- CrSbO4 [Cmmm]: r2SCAN+U density 6.09 g/cm3, E_hull (compound itself excluded from the hull) 10 meV/atom